We ran GGA-PBE on trigonal zinc silicon nitride (ZnSiN2) (P3m1) and found that its hole mass (harmonic mean over directions) is 0.589 m_e, its shear modulus (Hill average) is 91.48 GPa, its Young's modulus (Hill average) is 232.3 GPa, its elastic constant C11 is 300.8 GPa and its elastic constant C12 is 114.5 GPa.
We ran GLLB-SC on monoclinic ordered GeS0.25Se0.75 (Pm) (biaxial ε∥ = -1%, (001) plane) and found that its mean electron mass is 0.25 m_e.